chromium monogermanide (P2_13, no. 198), (001) plane strained biaxially by +1% by PBEsol+DMFT → calculated E_gap 0.00 eV
MgZn2SSe2 (Cm, no. 8) by HSE06 → calculated E_gap 2.95 eV
Mg2SiGeO6 (C2/m) by revPBE0 → calculated E_gap 6.36 eV
Mn2GeSe4 (Cmmm, no. 65) by AM05 (remark: not the ground state) → calculated E_gap 0.00 eV
NaNbTe2 (P-6m2) by PBEsol → calculated E_gap 0.29 eV
TiZrSnS2Se4 (Cm, no. 8) by HSE06+D3(BJ) → calculated E_gap 0.77 eV
HfRhPdCu (Pmmm, no. 47) by LDA → calculated E_gap 0.00 eV
Cu2HgSnTe4 (I-42m) by HSE06 → calculated E_gap 0.41 eV
CaPdBi (F-43m, no. 216) by HSE06 → calculated E_gap 0.00 eV
Mg5ZnO6 (R32, no. 155), (0001) plane strained biaxially by -1% by M06-SX → calculated E_gap 4.88 eV
CdZn6S7 (R3m, no. 160), [11-20]–[0001] shear strain: +3.6% by PBE0 → calculated E_gap 3.41 eV
La2InFeO6 (R-3, no. 148) by HISS (remark: not the ground state) → calculated E_gap 4.34 eV